Calculated properties

At the optB88-vdW//r2SCAN+rVV10 level, tetrakis(dimethylamido)hafnium adsorbed on a full inhibitor layer of 1-octanethiol (bound by OctSH + OH* → C8H17S* + H2O; 4.2 per nm²) on amorphous HfO2 with 6.7 OH/nm² (1.19 nm² surface unit cell) (remark: not checked against measurements; one patch of a glass that a learned potential made) shows an adsorption energy for molecular (undissociated) adsorption, negative if favourable of -0.90 eV.